Computed values

Q: What does harmonic transition-state theory on r2SCAN+rVV10//rev-vdW-DF2 give for the reaction Ir(C2H4)2(acac)* → Ir(C2H4)(acac)* + C2H4* on Ir(211) precovered with 7.7 CO per nm² (1.82 nm² cell, acac: acetylacetonate) (remark: the same calculation in rev-vdW-DF2 missed its lab check on clean surfaces' barriers; DFT didn't follow the whole path; may be too fast, as any rise to the separated fragments isn't counted)?
A: The lg(k_fwd/s⁻¹) at 200 °C is 0.7, the lg(k_fwd/s⁻¹) at 300 °C is 2.9, the lg(k_fwd/s⁻¹) at 400 °C is 4.4 and the base-10 logarithm of the reaction probability per incident gas molecule at 300 °C, if not blocked by the layer is -4.7.

Task: estimate the r2SCAN with HSE06 band edges result for a Re dopant on an Al site (ReAl) in cubic ordered AlSb0.125As0.875 in F-43m (ordered alloy, 16e site, 3 As + 1 Sb neighbours at a mean 2.49 Å).
Answer: zero-phonon line energy E_ZPL for capture of an electron by the defect with charge +1 0.90 eV, lattice reorganization energy λ (e⁻ capture, initial q = +1) 0.10 eV and emission linewidth at 300 K for electron capture by the +1 charge state 0.17 eV

Q: What does B3LYP-D4/C-PCM give for the second intermediate in the aqueous cleavage of the Ge-Ge bond of Ge(GeH3)(OH)2-GeH3 (a cluster model of germanium) by HF2⁻ (no further explicit waters, etchant at 1 mol/L, associative path; at this point: with the bond broken and a new group on the center)?
A: The d(Ge–Ge) for the bond to the leaving group is 4.169 Å, the germanium–fluorine distance in the new bond is 1.800 Å and the bond angle between the newly attached and departing groups is 104 °.

Q: What does r2SCAN with a full core hole give for an O atom (neighbours Ga at 1.82 Å (which has 4 O), Zn at 1.96 Å (4 O), In at 2.12 Å (6 O)) in a-In–Ga–Zn–O with cation ratio In:Ga:Zn = 2:1:3 (pristine, quenched model 7, 1 eV broadening, energies calibrated against the measured ZnO peak) (remark: not checked against measurements; a learned potential made the glass)?
A: The maximum cross-section σ_max of the 1st of 3 O K-edge absorption peaks is 0.95 Mb, the absolute height of the 2nd of 3 peaks in the oxygen K-edge absorption spectrum is 0.97 Mb and the O K-edge absorption cross section at the 3rd of 3 peaks is 0.54 Mb.

Task: estimate the HSE06 on r2SCAN geometries result for an O atom (bonded to 3 In and 1 Ga at 1.92 to 2.24 Å) in a-In–Ga–Zn–O with cation ratio In:Ga:Zn = 3:2:1 (quenched sample no. 5, free of defects) (remark: such values missed their lab check; a learned potential made the glass).
Answer: ¹⁷O quadrupolar coupling constant C_Q -1.56 MHz

Task: estimate the r²SCAN result for an In atom (bonded to 4 O and 1 H; to 5 O without the defect; 1.90 Å from the defect) at interstitial H (charge -1; as H on metal; nearest metals Ga at 1.6 Å, In at 1.9 Å, Ga at 2.9 Å, In at 3.3 Å and Ga at 3.4 Å) in amorphous In-Ga-Zn oxide (In:Ga:Zn = 2:3:1) (remark: not checked against measurements; a learned potential made the glass; usually not the lowest form at this charge; includes a lasting rearrangement of the glass; without the cell's charged background, about 0.2 eV higher per unit of positive charge; with the core hole its sign may differ).
Answer: initial-state chemical shift of the In 1s binding energy from its mean in the defect-free film 0.68 eV and initial-state In 1s core-level binding energy shift relative to the same atom in the defect-free structure 0.51 eV

Task: estimate the HSE result for a complex of a substitutional Pt atom and a substitutional B atom (PtSi–BSi) in Si (M_tot = 1 μ_B at q = 0, M_tot = 0 μ_B at q = -1) (remark: such barriers missed their lab check, and real ones can be far lower).
Answer: non-radiative electron-capture barrier by Marcus theory, starting from charge state 0 0.31 eV and Marcus barrier for valence-band hole capture by the -1 charge state 1.02 eV

Q: What does HSE06 on r2SCAN geometries give for InGaZnO4 (R3m) with La on 11.1% of the Zn sites (1.4×10²¹ cm⁻³) (crystal with Ga and Zn in separate layers, periodic array of neutral dopants, at the undoped r2SCAN lattice, no spin-orbit coupling) (remark: not checked against measurements)?
A: The electron–dopant scattering potential (rms matrix element × cell volume) for states 0.73 Å⁻¹ apart and 1.51 eV from the band edge is 8 eV Å³.

Task: estimate the G0W0@ωB97X-D3(BJ)//ωB97X-D3(BJ) result for gaseous Te(CF3)2 (name: bis(trifluoromethyl)tellurium) (remark: not checked against measurements).
Answer: binding energy of occupied level 14, counted from the highest, with levels of like energy grouped 38.5 eV

Q: What does rev-vdW-DF2 give for the band of the antisymmetric C-H stretch of CH3 bonded to N (the 2nd highest in wavenumber of 3 such; 2 modes per cell) at the reacting site before the step O-H* + (O)2Hf(NEtMe)2* → (O)3Hf(NEtMe)* + HNEtMe (earlier: Hf(NEtMe)4 binds at O-H and loses NEtMe as HNEtMe, then the grafted group loses NEtMe as HNEtMe to another O-H) on amorphous SiO2 with 4.1 OH per nm² (1.5 nm² cell) (remark: one small patch, and a learned potential made the glass)?
A: The average length of the stretching bonds is 1.106 Å.

Q: What does r²SCAN give for a free-standing 1.24 nm diameter [0001] nanowire of hexagonal Pd2Si in P-62m (Pd20Si10 per period, 30 atoms in total)?
A: The Fermi-level DOS per atom is 0.260 states/(eV atom).

Task: estimate the HSE result for tetragonal (P42/nmc) Hf0.5Zr0.5O2 with Sc on 6.25% of the cation sites and H on 3.12% of the anion sites (stress-free, one quasi-random Hf15Zr15Sc2O62H2 cell) (remark: not checked against measurements).
Answer: shortest axis of the pseudocubic unit cell 5.062 Å, length of the middle pseudocubic axis 5.062 Å and longest pseudocubic axis 5.184 Å

Q: What does r2SCAN+rVV10 give for a single Rh adatom at a close-packed step of Au(100) (remark: this method missed its lab check on metal adatoms; the adatom is metastable, as it's lower once it enters or rearranges the surface; functionals disagree on its spin)?
A: The adatom adsorption energy at the lower step edge, referenced to the isolated atom (negative if bound) is -4.077 eV.

Q: What does r²SCAN give for the Mn_Si substitutional defect at the (131) twin boundary in C54-type TiSi2 (substituting on the most compressed Si site, one solute atom per 0.73 nm², with a the shortest axis and c the longest) (remark: not checked against measurements)?
A: The E_seg relative to a substitutional site in bulk TiSi2 (negative if bound) is -0.51 eV.

Task: estimate the PBEsol ΔSCF on r2SCAN+rVV10 geometries result for a surface Zn atom (bonded to 3 O, and to Si of the adsorbate; 0.3 Å above the adsorbate-free surface's top heavy atom) beside the adsorbed product of the step SiCl3* → SiCl2* + Cl* (earlier: Si2Cl6 dissociates at its bond to SiCl3; SiCl3 = trichlorosilyl) on bare wurtzite ZnO(10-10) (coverage 0.75 per nm²) (remark: its lab check passed, but had no case like this; its calibration, in a metal, may not carry over; the product may have lower forms).
Answer: EB(Zn 2p3/2) (adsorbate-free surface E_vac = 0, calibrated to one experimental line) 1026.54 eV

Task: estimate the GGA-PBEsol result for the band of the rock of CH3 bonded to C (mixed with the wag of CH2 bonded to C and three Mo; C-C stretch of CH3 bonded to C; the higher in wavenumber of 2 such; one mode per cell) at the reacting site before the step Et* → CH2=CH2* + H* (earlier: Et is adsorbed alone) on Mo(110) (clean) (lateral cell size 1.1 nm²) (remark: such values missed their lab check in r2SCAN+rVV10).
Answer: wave number (harmonic) 1022 1/cm

Task: estimate the PBEsol on r2SCAN geometries result for dissolved Ru in cubic RhAl in Pm-3m (chemical-potential range limited by precipitation of the pure elements or by vacancies forming spontaneously, without other compounds as competing phases) (remark: the same calculation in r2SCAN missed its lab check; this route is in doubt).
Answer: activation energy for Al-vacancy-mediated diffusion at equilibrium under Rh-rich conditions, referenced to the most stable site 3.34 eV and Al-rich equilibrium activation enthalpy of diffusion via V_Al, with its most stable site as the zero of energy 9.14 eV

Task: estimate the LAK on r2SCAN geometries result for a Zn atom (bonded to 3 O; 3.54 Å from the defect) at an O vacancy (charge 0; the missing O was bonded to 2 In and 2 Zn; nearest metals Zn at 1.5 Å, In at 1.9 Å, In at 2.3 Å, Zn at 2.3 Å and Zn at 3.5 Å) in amorphous In-Ga-Zn oxide (In:Ga:Zn = 3:1:1) (remark: such values missed their lab check; a learned potential made the glass; it may ionize in a larger cell).
Answer: electric quadrupole interaction constant C_Q(⁶⁷Zn) 49.5 MHz

Q: What does r²SCAN give for an O atom (bonded to 2 In and 2 Ga; to 1 In and 2 Ga without the defect; 3.07 Å from the defect) at an O vacancy (charge 0; the missing O was bonded to 2 In and 1 Ga; nearest metals Ga at 1.6 Å, In at 2.0 Å, In at 2.3 Å, In at 3.6 Å and In at 3.7 Å) in amorphous In-Ga-O with In:Ga = 1:1 (remark: not checked against measurements; a learned potential made the glass; with the core hole its sign may differ)?
A: The initial-state chemical shift of the O 1s binding energy from its mean in the defect-free film is 0.41 eV and the initial-state O 1s core-level binding energy shift relative to the same atom in the defect-free structure is -0.02 eV.

Task: estimate the RPBE on r2SCAN geometries result for Ti migration by the interstitial mechanism in Nb4N3 in I4/mmm (remark: not checked against measurements).
Answer: barrier to migration parallel to the (001) plane 1.81 eV, Em (3D) 2.91 eV and formation energy of the highest transition state for Ti migration, referenced to bulk Ti 7.27 eV

Task: estimate the r2SCAN on HSE06 geometries result for a complex of interstitial H and a Ge dopant on an Al site (H_i–Ge_Al) in AlN (charge +1, spin 1/2, about Cs symmetry, nucleus: N with 4 Al at 1.89 to 1.93 Å and 1 H at 2.10 Å, 2.1 Å from the atom with the most spin) (remark: this charge is never the stable one).
Answer: CQ(¹⁴N) 0.24 MHz and Voronoi atomic spin population ρ 0.071 electrons

Task: estimate the r2SCAN+rVV10 result for the removal of one surface atom as ZrF4(g) on initially bare ZrN(100), after adsorbing 4.8 F per nm² (0.84 nm² cell) (remark: not checked against measurements; an upper bound).
Answer: E_removal (easiest site found, any ligands from the surface) 5.71 eV

Task: estimate the PBEsol on HSE06 geometries result for a Co dopant on a Si site (CoSi) in zinc blende Si0.5Ge0.5 in F-43m (an ordered alloy, charge 0, spin 1/2, about C3v symmetry, nucleus: Ge with 1 Co at 2.35 Å and 3 Si at 2.40 Å, 2.35 Å from the atom with the most spin) (remark: another electronic state than HSE06's; may be spin-contaminated; the isotropic part lacks core polarization).
Answer: isotropic ⁷³Ge hyperfine constant -34.5 MHz and ⁷³Ge dipolar hyperfine constant T (A∥ = a_iso + 2T) -5.02 MHz

Task: estimate the ωB97M-V/SMD//B3LYP-D4 result for the aqueous oxidation of the Si-C bond of Si(OH)2F-CH3 (a cluster model of a low-k organosilicate) by HO2⁻ (3 further explicit waters, etchant at 1 mol/L, multistep oxidation) (remark: this method missed its lab check; the change with temperature is unreliable; probably too high, as this functional overestimates saddles with a long O-O bond).
Answer: largest free energy barrier at 80 °C measured from the reactants or any preceding minimum 128.6 kJ/mol and log10 of the Eyring rate constant per bond (s⁻¹) at 80 °C and 1 M etchant -6.1

Q: What does ωB97M-V/C-PCM//B3LYP-D4 give for Si-Si bond breaking in SiH2-Si by HF2⁻/NH4⁺ in water, edge site, ten-atom Si cage with H termination, (100)-face cluster model (3 extra explicit H2O, [preassociated etchant] = 1 M, associative mechanism) (remark: this method missed its lab check; rough, as its top isn't a saddle; B3LYP-D4 and ωB97M-V disagree, so the saddle may be misplaced)?
A: The largest free energy barrier at 25 °C measured from the reactants or any preceding minimum is 106.2 kJ/mol and the lg(k/s⁻¹) per bond from Eyring theory at 25 °C and c(preassociated etchant) = 1 mol/L is -5.8.

Q: What does PBEsol on r2SCAN geometries give for Pd migration by the vacancy mechanism in TaN in P-6m2 (on N's site, paired with a vacancy of N) (remark: not checked against measurements; activation energies built on it missed their lab check)?
A: The barrier to migration parallel to the (001) plane is 3.59 eV, the Em (3D), upper bound is 4.64 eV and the maximum saddle-point energy of the dopant-moving jumps, with the lowest dopant–vacancy pair as zero is 1.07 eV.

Q: What does GGA-PBEsol give for TiAl in P4/mmm (L10 structure, in uniaxial strain normal to (100), lateral lattice held) (remark: not checked against measurements; in r2SCAN an instability sets in before the peak)?
A: The theoretical strength σth without Poisson contraction (uniaxial strain, first Cauchy stress peak) is 24.4 GPa and the nominal tensile strain at the stress maximum is 27 %.

Q: What does r²SCAN give for an extra silver atom in amorphous SiO2 with an OH content of one group per six Si atoms (q = -1, midgap Fermi level, mean over the most stable site in each supercell) (remark: not checked against measurements; the glass is a bond-switching model)?
A: The solution energy referenced to bulk Ag is 3.41 eV and the solution energy relative to an isolated Ag atom is 0.54 eV.

Q: What does HSE give for interstitial N (N_i) in rhombohedral perovskite LaAlO3 (remark: the guest may have taken a host atom's site)?
A: The minimum N–Al interatomic distance in charge state -3 is 1.88 Å.

Q: What does r2SCAN on r2SCAN+rVV10 geometries give for a surface Al atom (bonded to 4 O, and to F of the adsorbate; 1.1 Å below the adsorbate-free surface's top heavy atom) beside reacted WF6 (split into F5W (on Al and O) and F (on Al)) on bare a-Al2O3 surface (adsorption density 0.90 nm⁻²) (remark: one small patch, and a learned potential made the glass; other products may be lower)?
A: The initial-state Bader charge of Al (no core hole) is 2.50 e and the net Bader charge of the core-ionized aluminum atom, core-hole charge included is 2.99 e.

Q: What does HSE06 on r2SCAN geometries give for B-doped Si3Ge (P-4m2, 1.04% of Si sites substituted, 3.8×10²⁰ cm⁻³) (ordered alloy, neutral dopants in periodic images, 4 Si neighbours, cell of undoped host at r2SCAN, -42m, no SOC) (remark: not checked against measurements; another form is close in energy, and other methods may prefer it)?
A: The root-mean-square matrix element for hole scattering by dopants, multiplied by the cell volume, at wavevector transfer 0.49 Å⁻¹ and 0.25 eV from the band edge is 11 eV Å³.

Q: What does r²SCAN give for a Hf dopant on a Ga site (HfGa) in CuAu-I ordered In0.5Ga0.5As in P-4m2 (chemically ordered alloy, most stable configuration at every charge state) (remark: not checked against measurements)?
A: The relaxation volume ΔV_rel of the +1 charge state, Fermi energy at the valence band edge is 13.1 Å3, the relaxation volume (charge state +1, electron reservoir at the CBM) is 28.5 Å3, the linear strain dependence of the formation energy under in-plane biaxial tension on (001), defect charge +1, Fermi level pinned at the valence band edge is -105 meV/% and the sensitivity of the formation energy to tensile strain along [100] of the tetragonal unit cell with transverse directions stress-free, charge state +1, EF = VBM is -52 meV/%.